Computed values

amorphous In2O3 (a-In2O3), O atom (neighbours In at 2.06 Å (which has 5 O), In at 2.07 Å (6 O), In at 2.12 Å (6 O)), non-defective cell, melt-quench realization 4, spectrum broadened by 1 eV, photon energies calibrated using the experimental ZnO peak / LAK with a full core hole on r²SCAN geometries (remark: not checked against measurements; a learned potential made the glass) / maximum cross-section σ_max of the 1st of 2 O K-edge absorption peaks: 0.91 Mb / O K-edge XAS peak cross-section (peak 2 of 2): 0.86 Mb
a-InGaZnO4 (cooling rate 270 K/ps), O atom (neighbours Ga at 1.82 Å (which has 4 O), In at 2.02 Å (6 O), Zn at 2.06 Å (5 O)), non-defective cell, melt-quench realization 3, spectrum broadened by 1 eV, photon energies calibrated using the experimental ZnO peak / LAK with a full core hole on r²SCAN geometries (remark: not checked against measurements; a learned potential made the glass) / maximum cross-section σ_max of the 1st of 4 O K-edge absorption peaks: 0.96 Mb / O K-edge XAS peak cross-section (peak 2 of 4): 0.79 Mb / O K-edge NEXAFS cross section at the 3rd of 4 maxima: 0.65 Mb / O K-edge absorption cross section at the 4th of 4 peaks: 0.37 Mb